Computed values

At the optB88-vdW//rev-vdW-DF2 level, Al(CH3)2I on Al-terminated Al3Ta(110) (remark: the same calculation in rev-vdW-DF2 missed its lab check; some starts fell apart, so it may be short-lived) shows an adsorption energy ΔE_ads (exothermic negative) of -1.58 eV and a formation energy referenced to solid Al and gas-phase CH4, HI and H2 of -1.51 eV.